DFT results

Compound	Case	Method	Remark	Difference in mean electrostatic potential at the atomic sites (upper layer minus lower) [mV]
a parallel bilayer of InSe in AbbA BccB stacking	under a vertical pressure of 2 GPa, sites lettered from the bottom, anions in capitals	HSE06 on r2SCAN+rVV10 geometries	not checked against measurements	-2.1
a bilayer of α-In2Se3 (fourfold side down) on α-In2Se3 (fourfold side up) in AcBbA BcCaB stacking	under a vertical pressure of 2 GPa, sites lettered from the bottom, anions in capitals	rev-vdW-DF2 with spin-orbit coupling	not checked against measurements; a layer's own planes slip at some shifts, so it may keep its form only by symmetry	-15.9
180°-twisted SnS2 bilayer with AbC AcB stacking	sites labeled bottom to top, uppercase for anions and lowercase for cations	HSE06 on r2SCAN+rVV10 geometries	not checked against measurements	5.0
180°-twisted SnSe2 bilayer with AbC AcB stacking	biaxially strained by -4%, stacking written from the bottom layer up, anion sites capitalized	rev-vdW-DF2 with spin-orbit coupling	not checked against measurements	26.3